Calculated properties

formula  space group  case  functional  remark  result
Mn2Ga2Si  P-3m1  no spin  PBEsol  -  density of states N(E) averaged over approximately EF ± 0.4 eV 1.245 states/eV per atom; ΔE vs. FM start 169.0 meV per Mn atom
Zr2TiCo2Si3  Cmc21  +2% biaxial strain in the (001) plane, other dimensions held  BEEF-vdW  -  density of states N(E) averaged over approximately EF ± 0.4 eV 0.823 states/eV per atom
Pu-Tl compound PuTl3  Pm-3m, cubic  (111) plane strained biaxially by +4.5%, remaining dimensions unchanged  PBEsol  -  density of states N(E) averaged over approximately EF ± 0.4 eV 1.972 states/eV per atom; ⟨σ∥⟩ (tension positive) 4.510 GPa
TaNi7  C2/m  spins alternating (010) planes  r²SCAN  -  density of states N(E) averaged over approximately EF ± 0.4 eV 1.270 states/eV per atom; largest local magnetic moment (spin contribution) 0.470 Bohr magnetons; E − E(FM start) 11.12 meV per Ni atom
MoWO5 (molybdenum tungsten oxide)  C2/c, monoclinic  -  PBEsol  -  density of states N(E) averaged over approximately EF ± 0.4 eV 0.456 states/eV per atom
Sr-Ca-Pt-Li compound SrCa5Pt3Li3  Cm, monoclinic  at 0.5 gigapascals  HSE06  doubtful: the average over energy may be far from the value at the Fermi level itself, and can even change the other way  density of states N(E) averaged over approximately EF ± 0.4 eV 0.455 states/eV per atom
LaCr4Se8 (lanthanum chromium selenide)  R-3m, rhombohedral  FM  PBEsol  -  density of states N(E) averaged over approximately EF ± 0.4 eV 0.406 states/eV per atom; spin polarisation near the Fermi level 86.14 %; largest local magnetic moment (spin contribution) 2.829 Bohr magnetons
Ti-Ru-Al compound TiRuAl  Amm2, orthorhombic  uniaxial strain ε = +1.5% along [001]  r²SCAN  -  density of states N(E) averaged over approximately EF ± 0.4 eV 0.931 states/eV per atom; strain energy Es 1.881 meV/atom; applied uniaxial stress (σ > 0 for tension) 2.799 GPa